DFT results

| Compound | Space group | Case | Functional | Remark | Result |
|---|---|---|---|---|---|
| bare Si(100), with buckled dimers (p(2×2)) | - | surface Si atom (bonded to 3 Si, and to I of the adsorbate; 0.4 Å below the adsorbate-free surface's top heavy atom; one of 2 alike) beside intact adsorbed HfI4, coverage 0.85 per nm² | PBEsol ΔSCF on r2SCAN+rVV10 geometries | its lab check passed, but had no case like this | core-level Si 2p3/2 binding energy (from the vacuum level of the adsorbate-free surface, calibrated to one measured line) 105.03 eV; core-level Si 2p3/2 binding-energy shift (relative to the substrate's own line) 0.69 eV |
| pristine tungsten (110) substrate | - | Si atom (in SiH2; bonded to 2 H, and to 3 W of the surface) of the adsorbed product of the step SiH4 → SiH3* + H*, coverage 0.88 per nm² | RPBE ΔSCF on r2SCAN+rVV10 geometries | its lab check passed, but had no case like this; the product may have lower forms | core-level Si 2p3/2 binding energy (from the Fermi level, calibrated to one measured line) 99.72 eV |
| MoF6 on hydroxyl-covered monoclinic HfO2 (-111) with μ1-OH, bridging OH and H2O densities of 2.3, 2.3 and 2.3 nm⁻², respectively | - | coverage 0.76 per nm², intact | RPA@PBEsol//r2SCAN+rVV10 | not checked against measurements; a bond of the surface opens | adsorption energy (negative if bound) -2.28 eV |
| gaseous ReO3(NH2)⁺ | - | doublet, cation of: amidotrioxorhenium | ωB97X-D3(BJ) | - | shortest Re-O distance (center to ligand) 1.678 Å; longest Re-O distance (center to ligand) 1.686 Å; Re-N distance 2.080 Å; smallest N-Re-O angle 105 degrees; largest N-Re-O angle 108 degrees; O-Re-O angle 112 degrees |
| gas-phase reaction BH3(NCMe) → BH3 + MeCN | - | NCMe: acetonitrile | PBE0-D3(BJ) | - | B-N distance to the leaving ligand in the reactant 1.535 Å; total Wiberg-Mayer bond order to the leaving ligand 0.85; relaxed force constant of the bond that breaks 234 N/m; Bader charge on the leaving ligand in the reactant -0.08 e; electronic dissociation energy to unrelaxed fragments 179 kJ/mol |
| Co_6 cluster on the clean GaN(10-10) surface | - | lowest form found, unreacted with the surface | DFT (PBEsol) | the same calculation in r2SCAN+rVV10 missed its lab check; the flat form isn't level | binding energy per atom against isolated adatoms (positive if bound) 1.42 eV; energy to detach one atom as an isolated adatom 1.66 eV; energy per atom relative to the bulk metal 1.56 eV; binding energy per atom against free atoms (positive if bound) 4.26 eV; energy to split into adsorbed clusters of 4 and 2 atoms 1.37 eV; energy to split into adsorbed clusters of 3 and 3 atoms 1.28 eV |
| gas-phase ion-pair formation e⁻ + EtCpH → C6H7⁺ (SMILES [CH2]C1=CC=CC1) + CH3⁻ + e⁻ | - | parent molecule: 1-ethylcyclopentadiene | ωB97M-V//ωB97X-D3(BJ) | not checked against measurements | thermochemical threshold energy at 0 K 9.81 eV |
| gaseous SnHEt3⁻ | - | doublet, anion of: triethylhydridotin | ωB97X-D3(BJ) | the ion is at best metastable | Sn-H distance (center to ligand) 1.889 Å; shortest Sn-C distance (center to ligand) 2.205 Å; longest Sn-C distance (center to ligand) 2.303 Å; smallest C-Sn-C angle 92 degrees; largest C-Sn-C angle 101 degrees; smallest C-Sn-H angle 93 degrees |
| melt-quenched amorphous InGaZnO4 (quench rate 270 K/ps) | - | Ga atom (bonded to 4 O at 1.80 to 1.88 Å), defect-free, quenched sample 5 | HSE06 on r2SCAN geometries | such values missed their lab check; a learned potential made the glass | quadrupole coupling C_Q of ⁷¹Ga 14.6 MHz |
| SiF4 adsorbed on bare RuAl(110) | - | coverage 1.00 per nm², reacted: split into SiF3 (on Ru) and F (on Al and Ru), 1 Si-F bond opened | rev-vdW-DF2 | the same calculation in r2SCAN+rVV10 missed its lab check; other products may be lower | reactive adsorption energy from the gas (negative if exothermic) -0.78 eV |
| Cu | Fm-3m | Al_Cu-N_i pair, 108-site supercell | RPBE on rescaled r2SCAN geometries | not checked against measurements; only an order of magnitude, with no vibrational entropy | log10 of the equilibrium pairing constant (the pairs' concentration over the product of the lone atoms', all per host atom, in dilute solution at 100 °C) 6.3; log10 of the equilibrium pairing constant (the pairs' concentration over the product of the lone atoms', all per host atom, in dilute solution at 400 °C) 3.8 |
| WO3(001) (monoclinic, clean surface) | - | ordered monolayer of the thiol C12H10S (R-SH → RS* + H*, R = biphenyl-4-yl, H* on a surface anion) | r2SCAN+rVV10 on rev-vdW-DF2 geometries | this kind of calculation missed its lab check; at one density or more, protons moved, so the layer isn't quite the equation's product | packing density with the lowest energy per molecule (out of 1.84 and 3.69) 3.69 molecules/nm² |